A Zn atom (bonded to 5 O; 3.68 Å from the defect) at interstitial H (charge +1; as a hydroxyl; nearest metals In at 2.6 Å, Zn at 2.6 Å, In at 2.6 Å, Ga at 2.7 Å and Zn at 2.9 Å) in melt-quenched amorphous InGaZnO4 (quench rate 3 K/ps) was studied in HSE06 on r2SCAN geometries (remark: such values missed their lab check; a learned potential made the glass; includes a lasting rearrangement of the glass), where its ⁶⁷Zn NQCC (C_Q) equals 13.8 MHz.